{"formula": "kyanite-type Al2GeO5", "sg": "P-1", "xc": "DFT (r2SCAN)", "shear modulus G [GPa]": 114, "E [GPa]": 281}
{"formula": "FeOF", "sg": "No. 31", "xc": "DFT (r2SCAN)", "shear modulus G [GPa]": 61, "E [GPa]": 162}
{"formula": "Cu2SiTe3", "sg": "No. 9", "xc": "DFT (r2SCAN)", "shear modulus G [GPa]": 29, "E [GPa]": 74}
{"formula": "ZnAs2", "sg": "P21/c", "xc": "DFT (r2SCAN)", "shear modulus G [GPa]": 35, "E [GPa]": 87}
{"formula": "WBaSiN4", "sg": "No. 173", "xc": "DFT (r2SCAN)", "shear modulus G [GPa]": 49, "E [GPa]": 123}
{"formula": "cubic spinel Zn2SiO4", "xc": "DFT (r2SCAN)", "shear modulus G [GPa]": 83, "E [GPa]": 220}
{"formula": "CuSbTeSe", "sg": "No. 62", "xc": "r2SCAN+rVV10", "shear modulus G [GPa]": 22, "E [GPa]": 57}
{"formula": "Zn3Li2O4", "sg": "No. 217", "xc": "DFT (r2SCAN)", "shear modulus G [GPa]": 43, "E [GPa]": 116}